Task: estimate the r²SCAN result for a (100) slab of VCr8 (I4/mmm) (4.2 Å thin film) (remark: doubtful: the cells may be in different spin or electronic states, so their differences needn't come from the stated change).
Answer: density of states within about 0.2 eV of the Fermi level 0.750 states/eV per atom

Q: What does r²SCAN give for a (010) slab of Rh6CuAl5 (Cmmm) (18.8 Å thin film)?
A: The density of states within about 0.2 eV of the Fermi level is 0.350 states/eV per atom.

Task: estimate the r²SCAN result for a film, in (110) orientation, of Ta2AuAl (around 8 angstroms thick, outermost aluminum swapped out for gallium).
Answer: density of states within about 0.2 eV of the Fermi level 0.715 states/eV per atom

Task: estimate the HSE06 result for a (110) slab of TaW5Mo4 (P4/mmm) (4.5 Å thin film) (remark: doubtful).
Answer: density of states within about 0.2 eV of the Fermi level 0.873 states/eV per atom